SiClI* → SiI* + Cl* on the Si-terminated (10-11) surface of hexagonal MoSi2 was studied in harmonic transition-state theory on r²SCAN+rVV10//rev-vdW-DF2 (remark: the same calculation in rev-vdW-DF2 missed its lab check on barriers), where its log10 of the reverse rate constant in s⁻¹ at 300 °C, per site at unit coverages equals 4.8.